DFT results

r²SCAN+D3(BJ) run on monoclinic CdSnZnO₃(010) surface (P2₁/m), 6.6 Å film finished: electron affinity = 4.10 eV
OFR2 run on NbW2CrN2 (P4mm) finished: calculated band gap = 0.00 eV
r²SCAN+D3(BJ) run on trigonal ordered GaTe₀.₂₅Se₀.₅S₀.₂₅ (P3m1), substitutional antimony on the sulfur site, 1 in 4 finished: lattice constant a = 3.846 Å, lattice constant c = 15.92 Å, mean distance from the doped site to its 3 nearest neighbours = 2.583 Å, change in volume per atom = 1.596 %
DFT (r2SCAN) run on rhombohedral ordered PdGa₀.₂₅Al₀.₇₅ (R3) finished: density of states within about 0.4 eV of the Fermi level = 0.261 states/eV per atom
optB88-vdW run on tetragonal AuNi₅Te₈ (I-4m2), neutral tellurium-site vacancy (next to 1 Au and 3 Ni), 28-atom cell, from the pure elements (remark: doubtful: it includes the strain energy of another functional's geometry) finished: formation energy = 1.16 eV
hybrid DFT (HSE06) run on rhombohedral Hf₄CrN₅ (R-3m) finished: largest spin moment on one atom = 2.417 μB
DFT (r2SCAN) run on orthorhombic TaMn₂B₄(010) surface (Immm), 7.8 Å film finished: net magnetic moment = 0.65 μB/atom
DFT (r2SCAN) run on tetragonal RuB (ruthenium monoboride) (I4₁md), (100) facet, 8.5 Å film finished: surface energy = 3.23 J/m2
hybrid DFT (HSE06) run on orthorhombic In₂AlSb₃(010) surface (Pmmn), 11.7 Å film finished: work function = 4.15 eV
hybrid DFT (HSE06) run on orthorhombic LiAlSe₂ (lithium aluminum diselenide) (Pna2₁), (010) facet, 4.1 Å film finished: mean distance to the nearest neighbour = 2.537 Å, distance between the film's outermost nuclei = 2.158 Å, shortest distance between two atoms = 2.461 Å
DFT (r2SCAN) run on In2GaBP4 (Pm), neutral Ga-on-In antisite (site 1 of 2), 32-atom cell finished: mean outward shift of the defect site's first shell of neighbours = -0.126 Å, largest shift of a host atom = 0.148 Å
r²SCAN+SOC run on tetragonal Ti₄IrRh(101) surface (P4/mmm), 11.6 Å film finished: work function = 3.29 eV
TASK run on monoclinic AgIBr₂ (C2/m) finished: calculated band gap = 1.11 eV
DFT (r2SCAN) run on orthorhombic ScFe₅Ga₇ (Imm2), neutral iron on the gallium site (next to 5 Fe, 5 Ga and 2 Sc), 26-atom cell, from the pure elements finished: formation energy = 0.29 eV
DFT (r2SCAN) run on Hf3Co2Ni4Si6 (C2/m), Pt substituting for Ni (site 1 of 2), 1 in 12 finished: density of states within about 0.4 eV of the Fermi level = 0.394 states/eV per atom, spin polarisation near the Fermi level = -5.71 %, net spin moment of the cell = 9.244 μB, largest spin moment on one atom = 1.039 μB
HLE17 run on RbNaCdO₂, film with its surfaces parallel to the (001) planes, about 7 Å thick (on the ordered crystal's own axes), with Tl for the outermost Rb finished: ionization energy = 5.30 eV